Computed values

PBEsol run on amorphous SiO2 with 4.1 OH/nm², band of the bend of OH bonded to Si (mixed with the motion of the slab's own bonds; the 3rd highest in wavenumber of 3 such; one mode per cell) at the reacting site before the step O-H* + Si(nPr)(OMe)3 → O-Si(OMe)3* + C3H8, in-plane cell area of 1.5 nm² (remark: not checked against measurements; one small patch, and a learned potential made the glass; less sure, as it couples to atoms that were held; rough, from few k-points) finished: infrared intensity (per cell, summed over both in-plane directions) = 360 km/mol